Calculations on a PbSe(100)/AlN(10-10) stack with r2SCAN+rVV10 with HSE06 band edges (remark: this method missed its lab check) yield a band offset CBM(film) − CBM(substrate) of -3.31 eV.

Calculations on a RbSmO2(0001)/GeSb2Te4(0001) stack with r2SCAN+rVV10 with HSE06 band edges (remark: 4f levels left out; this method missed its lab check) yield a band offset CBM(film) − CBM(substrate) of 4.28 eV.

Calculations on Pnma SnS(100) on I-42d AgAlSe2(103) with r2SCAN+rVV10 with HSE06 band edges (remark: this method missed its lab check) yield a band offset CBM(film) − CBM(substrate) of -0.09 eV.

With r2SCAN+rVV10 with HSE06 band edges, we obtain for P-3m1 SrMg2Sb2(0001) on P4/nmm PbClF(001) (remark: this method missed its lab check) a band offset CBM(film) − CBM(substrate) of 0.82 eV.

Calculations on I41/a CaMoO4(001) on R-3m Bi2GeTe4(0001) with r2SCAN+rVV10 with HSE06 band edges (remark: this method missed its lab check) yield a band offset CBM(film) − CBM(substrate) of 1.60 eV.

With r2SCAN+rVV10 with HSE06 band edges, we obtain for a Bi4Ge3O12(100)/Zn3Mo2O9(001) stack (remark: this method missed its lab check) a band offset CBM(film) − CBM(substrate) of 0.07 eV.

With r2SCAN+rVV10 with HSE06 band edges, we obtain for F-43m AlSb(110) on Pna21 BiInO3(010) a band offset CBM(film) − CBM(substrate) of 0.25 eV.

With r2SCAN+rVV10 with HSE06 band edges, we obtain for a MgSe2(100)/PbTe(100) stack (remark: this method missed its lab check) a band offset CBM(film) − CBM(substrate) of 1.52 eV.

With r2SCAN+rVV10 with HSE06 band edges, we obtain for an In2Si2O7(010)/PbS(111) stack (remark: this method missed its lab check) a band offset CBM(film) − CBM(substrate) of 1.21 eV.

Calculations on a HfSiO4(100)/PbSe(110) stack with r2SCAN+rVV10 with HSE06 band edges (remark: this method missed its lab check) yield a band offset CBM(film) − CBM(substrate) of 3.31 eV.

Calculations on R-3m Sr2NBr(0001) on P3121 BiPO4(0001) with r2SCAN+rVV10 with HSE06 band edges (remark: this method missed its lab check) yield a band offset CBM(film) − CBM(substrate) of 1.15 eV.

With r2SCAN+rVV10 with HSE06 band edges, we obtain for R-3m Ge4As2Te7(0001) on R-3m BaTiF6(11-20) (remark: this method missed its lab check) a band offset CBM(film) − CBM(substrate) of -0.47 eV.

Calculations on a BaSrTi2O6(100) [perovskite (110)]/BiAlO3(11-20) stack with r2SCAN+rVV10 with HSE06 band edges (remark: this method missed its lab check) yield a band offset CBM(film) − CBM(substrate) of -0.37 eV.

With r2SCAN+rVV10 with HSE06 band edges, we obtain for a cubic HfO2(111)/GeSb2Te4(0001) stack (remark: this method missed its lab check) a band offset CBM(film) − CBM(substrate) of 2.49 eV.

Calculations on a Ge4As2Te7(0001)/SnSb2Te4(0001) stack with r2SCAN+rVV10 with HSE06 band edges yield a band offset CBM(film) − CBM(substrate) of 0.12 eV.

With r2SCAN+rVV10 with HSE06 band edges, we obtain for a PbF2(111)/hexagonal MoS2(0001) stack (remark: this method missed its lab check) a band offset CBM(film) − CBM(substrate) of 2.32 eV.

Calculations on a MgGeP2(001)/ZnSnP2(100) stack with HSE06 (remark: not checked against measurements) yield a band offset CBM(film) − CBM(substrate) of 0.07 eV.

With r2SCAN+rVV10 with HSE06 band edges, we obtain for a Bi2O2Se(101)/SnSe2(0001) stack (remark: this method missed its lab check) a band offset CBM(film) − CBM(substrate) of 0.34 eV.

With r2SCAN+rVV10 with HSE06 band edges, we obtain for a BaZnO2(01-12)/PbS(100) stack (remark: this method missed its lab check) a band offset CBM(film) − CBM(substrate) of 1.91 eV.

With r2SCAN+rVV10 with HSE06 band edges, we obtain for a Ge4As2Te7(0001)/rhombohedral LaAlO3(0001) stack (remark: this method missed its lab check) a band offset CBM(film) − CBM(substrate) of -2.20 eV.

With r2SCAN+rVV10 with HSE06 band edges, we obtain for a K2PtS2(011)/PbS(100) stack (remark: this method missed its lab check) a band offset CBM(film) − CBM(substrate) of 1.80 eV.

With r2SCAN+rVV10 with HSE06 band edges, we obtain for Fm-3m PbSe(111) on Pbca ZnSb(001) (remark: this method missed its lab check) a band offset CBM(film) − CBM(substrate) of -0.07 eV.

Calculations on an YF3(010)/PbS(100) stack with r2SCAN+rVV10 with HSE06 band edges (remark: this method missed its lab check) yield a band offset CBM(film) − CBM(substrate) of 3.32 eV.

Calculations on P21/m Bi2In4S9(001) on P4/nmm SnO(001) with r2SCAN+rVV10 with HSE06 band edges (remark: this method missed its lab check) yield a band offset CBM(film) − CBM(substrate) of 0.72 eV.

With r2SCAN+rVV10 with HSE06 band edges, we obtain for a Bi2O2Se(101)/SnF4(001) stack (remark: this method missed its lab check) a band offset CBM(film) − CBM(substrate) of 0.52 eV.

Calculations on a Bi2Sn2O7(110)/PbS(110) stack with r2SCAN+rVV10 with HSE06 band edges (remark: this method missed its lab check) yield a band offset CBM(film) − CBM(substrate) of -0.02 eV.

With r2SCAN+rVV10 with HSE06 band edges, we obtain for I4/mcm TlInSe2(100) on P63/mmc MnTe(10-10) (remark: this method missed its lab check) a band offset CBM(film) − CBM(substrate) of -0.81 eV.

With r2SCAN+rVV10 with HSE06 band edges, we obtain for a TlI(001)/SiGe(110) stack (remark: this method missed its lab check) a band offset CBM(film) − CBM(substrate) of -0.22 eV.

With r2SCAN+rVV10 with HSE06 band edges, we obtain for a cubic PbTiO3(100)/PbS(100) stack a band offset CBM(film) − CBM(substrate) of 0.71 eV.

Calculations on a Ta3N5(023)/Bi2O2Se(101) stack with r2SCAN+rVV10 with HSE06 band edges yield a band offset CBM(film) − CBM(substrate) of 1.10 eV.

Calculations on a PbS(100)/hexagonal CuAlO2(10-10) stack with r2SCAN+rVV10 with HSE06 band edges (remark: this method missed its lab check) yield a band offset CBM(film) − CBM(substrate) of -1.15 eV.

Calculations on a MgGeAs2(101)/MgGeP2(101) stack, coincidence cell 2 with r2SCAN+rVV10 (remark: this method missed its lab check) yield a band offset CBM(film) − CBM(substrate) of 0.00 eV.